Computed values

Compound, System, Functional, Remark, Lower limit for the imaginary reaction-coordinate frequency of the activated complex [1/cm]
low-cristobalite SiO2(101) carrying 4.9 single (Q³) SiOH groups per 100 Å², "reaction O-AlCl2* + N2H4 → O-AlCl(NHNH2)* + HCl (co-reactant's ligand exchange; following O-H* + AlCl3 → O-AlCl2* + HCl; the grafted Al is bonded to one O and one OH of the surface), computational cell spanning 1.63 nm^2", r2SCAN+rVV10, the saddle covers only part of the step; so low a frequency is only rough, 48